DFT results

crystal & symmetry & theory & result \\
\hline
Cu2AsF & P21 & r2SCAN+rVV10 & theoretical density 6.68 g/cm^3; decomposition energy ΔE$_{d}$ (compound minus competing phases) 52 meV per atom; cohesive energy 3.77 eV/atom; DOS at E$_{F}$ 0.28 per eV per atom \\
Cu$_{5}$Co$_{3}$Ca & P3m1, no. 156 & r²SCAN & theoretical density 7.37 g/cm^3; decomposition energy ΔE$_{d}$ (compound minus competing phases) 38 meV per atom; cohesive energy 4.01 eV/atom; DOS at E$_{F}$ 0.48 per eV per atom \\
Sn$_{4}$Ca & P$\bar{3}$m1, no. 164 & r²SCAN & theoretical density 5.16 g/cm^3; cohesive energy 3.29 eV/atom; DOS at E$_{F}$ 0.104 per eV per atom \\
VAl$_{2}$O$_{4}$ & Pbcm, no. 57 & r2SCAN+U & theoretical density 4.18 g/cm^3 \\